{"formula": "Cr₄MgGa", "sg": "No. 129", "xc": "PET-OMat-S (machine-learned potential)", "remark": "not the ground state", "bulk modulus [GPa]": 90}
{"formula": "Ta2NbN3", "sg": "P-6", "case": "-1.5% biaxial strain in the (0001) plane", "xc": "r2SCAN meta-GGA", "density of states within about 0.2 eV of the Fermi level [states/eV per atom]": 0.092, "energy relative to the unstrained cell [meV/atom]": 11.53, "mean in-plane stress, positive in tension [GPa]": -10.73}
{"formula": "Ni₈Zn", "sg": "No. 139", "xc": "HSE06 hybrid DFT", "density of states within about 0.2 eV of the Fermi level [states/eV per atom]": 0.233, "spin polarisation near the Fermi level [%]": -7.72, "largest spin moment on one atom [μB]": 0.800}
{"formula": "Hf₆CrSn₂", "sg": "No. 189", "xc": "DFT-LDA", "volume [Å³/atom]": 19.8}
{"formula": "Sc₃PtGa₅", "sg": "No. 189", "xc": "SCAN+rVV10", "density of states within about 0.2 eV of the Fermi level [states/eV per atom]": 0.225}
{"formula": "PdNi₆In₃Sn₂", "sg": "No. 164", "xc": "rMS-RPBEl", "remark": "doubtful: it includes the strain energy of another functional's geometry", "formation energy [eV/atom]": -0.13}
{"formula": "GaBiO₄", "sg": "No. 65", "xc": "DFT (PBEsol)", "volume [Å³/atom]": 11.9}
{"formula": "LiSbF6", "sg": "Fm-3m", "xc": "DFT-LDA", "formation energy [eV/atom]": -2.72}